1. intermetallic LaIrIn5 in P4/mmm: r2SCAN shear modulus G 42.9 GPa, Young's modulus of elasticity 109 GPa
2. HgCdTe2 in P-4m2: r²SCAN+rVV10 shear modulus G 13 GPa, Young's modulus of elasticity 36 GPa
3. europium rhodium phosphide EuRh2P2 in I4/mmm: r2SCAN shear modulus G 78 GPa, Young's modulus of elasticity 198 GPa
4. Ta2Ni3Si Laves phase, non-spin-polarized: r2SCAN shear modulus G 126 GPa, Young's modulus of elasticity 323 GPa
5. Gd2AsTe in I41/amd: r2SCAN shear modulus G 42 GPa, Young's modulus of elasticity 106 GPa
6. zirconium vanadium nitride Zr2V4N3 in P-421m: PBE shear modulus G 110 GPa, Young's modulus of elasticity 284 GPa
7. calcium rhodium boride CaRh2B2 in Fddd: PBE shear modulus G 53 GPa, Young's modulus of elasticity 143 GPa
8. erbium platinum silicide ErPt3Si in P4mm: PBE shear modulus G 64.1 GPa, Young's modulus of elasticity 164 GPa